First-principles data

compound  functional  result
film of trigonal SnSe₂(0001) on triclinic Bi₄O₇(010)  r²SCAN+rVV10 with HSE06 band edges  valence-band offset (SnSe₂ minus Bi₄O₇) -0.422 eV; conduction-band offset (SnSe₂ minus Bi₄O₇) -1.24 eV
F-43m YNiSb(110) on Pnma MoO3(100)  r²SCAN+rVV10 with HSE06 band edges  valence-band offset (YNiSb minus MoO₃) 3.01 eV; conduction-band offset (YNiSb minus MoO₃) 0.210 eV